Simulation summary

With LDA, we obtain for orthorhombic GeNi₂PtSi₂ (space group Pmm2, no. 25) (at 4 GPa) a DOS within ~0.4 eV of E_F of 0.264 states/eV per atom.
With PBEsol, we obtain for rhombohedral Al₁₀CuW (space group R3̄, no. 148) a DOS within ~0.4 eV of E_F of 0.485 states/eV per atom.
With r²SCAN, we obtain for Pb2Si6CGe7 (space group P3m1) a DOS within ~0.4 eV of E_F of 0.183 states/eV per atom.
Calculations on monoclinic GeP₈Si₅ (space group Pm, no. 6) with WC yield a DOS within ~0.4 eV of E_F of 0.126 states/eV per atom.